{"compound": "gas-phase reaction CH3N(CH3)CHCHN(CH3)CH3 → CH3N(CH3)CHCHNCH3 + CH3", "method": "r2SCAN-D4//PBE0-D3(BJ)", "reaction enthalpy at 298 K [kJ mol⁻¹]": 206.6}
{"compound": "gas-phase silylation Mo((CH3)3CN)2(N(CH3)2)2 + SiH4 → Mo((CH3)3CN)2(N(CH3)2)(SiH3) + HN(CH3)2", "method": "transition-state theory with Eckart tunneling on ωB97M-V//ωB97X-D3(BJ)", "remark": "not checked against measurements", "log10 per-collision reaction probability (HPL, 100 °C)": -22.9, "log10 per-collision reaction probability (HPL, 200 °C)": -19.1, "log10 per-collision reaction probability (HPL, 300 °C)": -16.5, "log10 per-collision reaction probability (HPL, 400 °C)": -14.7}
{"compound": "Ir", "space_group": "Fm-3m", "system": "S substituting for Ir at the unstable stacking fault for 1/6[11-2] slip on (111)", "method": "r2SCAN meta-GGA", "remark": "not checked against measurements; a lower structure may be missing", "segregation energy at the site closest to the fault plane (negative = bound) [eV]": -0.594, "Δγ per 1% of sites (dilute random solution estimate) [mJ/m²]": -43.9}
{"compound": "thermal ALD of CoSi2 on Si-terminated CoSi2(111) from Co(Me-amd)2, then SiH3Cl", "system": "doses: 10 Pa for 2 s then 100 Pa for 10 s, with 5 s purges, Me-amd: N,N'-dimethylacetamidinate", "method": "a mean-field microkinetic model on rev-vdW-DF2 (worse than guessing on published processes)", "remark": "this model missed its lab check; growth from the precursor alone may be false; the precursor already loosens a ligand as it lands; the model has no sink for the precursor's carbon, so any that stays limits growth; some by-products' volatility is assumed; saturation is unsure, as dense layers rebuild the surface; self-limited growth, off the film's composition, with solid C favoured", "net Co gain per ALD cycle at a substrate temperature of 200 °C [atoms/nm²]": 4.4, "net Si gain per ALD cycle at a substrate temperature of 200 °C [atoms/nm²]": 4.9}
{"compound": "MnP-type NiSi", "system": "Ga_Ni defect", "method": "r2SCAN meta-GGA", "remark": "not checked against measurements", "V_rel [Å^3]": 7.6, "slope of the defect formation energy versus biaxial strain in the (001) plane (tensile positive) [meV/%]": -155, "strain coefficient of the formation energy for uniaxial stress along [100], tension positive [meV/%]": -3}
{"compound": "bare Rh(111)", "system": "surface Rh atom (bonded to 9 Rh, and to Ga of the adsorbate; level with the adsorbate-free surface's top heavy atom; one of 2 alike) beside reacted GaMe3 (split into CH3Ga (on Rh) and 2 × CH3 (on Rh)), coverage 1.01 per nm²", "method": "r2SCAN ΔSCF on r2SCAN+rVV10 geometries", "remark": "its lab check passed, but had no case like this; other products may be lower", "binding energy of the Rh 3d5/2 photoemission line (zero at the Fermi level, calibrated using one measured line) [eV]": 306.81, "EB(Rh 3d5/2) − EB(substrate Rh 3d5/2) [eV]": -0.41, "Rh 3d5/2 XPS shift due to initial-state effects, measured from the substrate's own peak [eV]": -0.55, "Rh 3d5/2 final-state shift vs. the substrate line [eV]": 0.14}
{"compound": "SnCl₄ adsorbed on silicon (100)-(2×1) with one OH and one H on every dimer, the OH groups lined up on the same side of the row", "system": "molecular adsorption, coverage 0.85 nm⁻²", "method": "ωB97M-V//r2SCAN+rVV10", "remark": "not checked against measurements; at best metastable, as a reacted form is lower in r2SCAN+rVV10", "adsorption energy (negative if bound) [eV]": -0.90}
{"compound": "NH₃ + O → NH₂ + OH reaction with all species adsorbed on Cu(111)", "method": "harmonic transition-state theory on RPBE//rev-vdW-DF2", "remark": "a lower minimum lies just before the saddle", "log10 of the forward rate constant in site⁻¹ s⁻¹ at 200 °C and unit coverages": 7.8, "log10 of the forward rate constant in site⁻¹ s⁻¹ at 300 °C and unit coverages": 8.7, "log10 of the forward rate constant in site⁻¹ s⁻¹ at 400 °C and unit coverages": 9.4}
{"compound": "Gd-substituted wurtzite Ga₀.₇₅Sc₀.₂₅N (16.7% cation-site substitution)", "system": "relaxed lattice parameters and positions (zero stress), one Ga₂₈Sc₁₂Gd₈N₄₈ SQS, no configurational averaging", "method": "r2SCAN+rVV10", "ρ [g/cm³]": 5.863, "ω_eff,⊥ of the polar phonons (⊥ c) [1/cm]": 496, "effective polar phonon frequency along c [1/cm]": 409}
{"compound": "Si₀.₇₅Ge₀.₂₅(001)/SiO₂ heterostructure with the Si₀.₇₅Ge₀.₂₅ epitaxially strained to Si", "system": "Ge atom (bonded to 3 Si at 2.38 to 2.39 Å and 1 Ge at 2.42 Å; 3.7 Å from the defect's centre; 4.8 Å into the Si0.75Ge0.25 from the interface) at a Si vacancy (charge -1; spin moment 1 μB; 4.8 Å into the Si0.75Ge0.25 from the interface) in a stack", "method": "PBEsol ΔSCF on HSE06 geometries", "remark": "atoms' shifts narrowly missed their lab check; one small model of the interface; the alloy is an ordered stand-in", "initial-state contribution to the Ge 2p core-level shift relative to the same atom without the defect [eV]": -0.43, "contribution of final-state screening to the germanium 2p XPS shift compared with the same atom without the defect [eV]": -0.03}
{"compound": "Ge", "system": "V_Ge–V_Ge pair, at the measured lattice, charge -2, spin 1, about C2h symmetry, nucleus: Ge with 4 Ge at 2.45 to 2.51 Å, 4.0 Å from the atom with the most spin, mean of 4 alike", "method": "DD-PBE0 on HSE06 geometries", "remark": "the ground state is unsure; probably depends on the cell's size; the isotropic part lacks core polarization", "⁷³Ge isotropic HF parameter a [MHz]": -4.95, "⁷³Ge axial hyperfine parameter b (defined by A∥ = a + 2b) [MHz]": -0.60}
{"compound": "a shorted capacitor of wurtzite AlN (0001) between W(111) electrodes", "system": "8 cation planes thick, bcc W strained to fit the film, abrupt single-domain model", "method": "LDA on r2SCAN+rVV10 geometries", "remark": "the same calculation in HSE06 missed its lab check", "Φn (P pointing away from the interface) [eV]": 2.38, "Schottky barrier for electrons ΦBn (P toward the contact) [eV]": 2.17, "hole barrier height for polarization directed away from the interface [eV]": 1.94, "hole injection barrier at the electrode to which the polarization points [eV]": 2.14}
{"compound": "removal of one neutral chlorine atom from a free, rearranged SnOCl⁺ ion to leave SnO⁺", "method": "ωB97M-V//ωB97X-D3(BJ)", "remark": "not checked against measurements", "D(0 K) [eV]": 2.80}
{"compound": "gaseous GeCl3(NSi2H6)", "system": "name: trichloro(disilylamino)germane", "method": "r2SCAN-D4//ωB97X-D3(BJ)", "remark": "not checked against measurements", "vertical ionization energy [eV]": 9.66, "ionization energy (adiabatic) [eV]": 9.18, "vertical electron affinity [eV]": 0.39, "adiabatic electron affinity (EA_a) [eV]": 1.85, "negative-ion vertical detachment energy [eV]": 3.55}
{"compound": "Al", "space_group": "Fm-3m", "system": "interstitial N paired with Ti substituting for Al, supercell, N_sites = 108", "method": "PBEsol on rescaled r2SCAN geometries", "remark": "not checked against measurements; takes r2SCAN's k-mesh correction, which is too large for this functional; the interaction reaches far, so further shells and periodic images may matter", "maximum binding energy among the configurations examined (attraction positive) [eV]": 0.143}
{"compound": "SiC", "space_group": "P6₃mc", "system": "C substituting for Si at the (0001) single Shockley-type stacking fault, (3,1) in Zhdanov notation,, 4H polytype, Zhdanov notation read towards the Si face, charge state 0", "method": "r2SCAN (VASP)", "remark": "not checked against measurements", "ΔE_seg = E(site nearest fault plane) − E(bulk cubic site) [eV]": 0.017, "segregation energy E_seg from the bulk cubic (k) site to the most favourable site near the fault (negative for binding) [eV]": -0.009}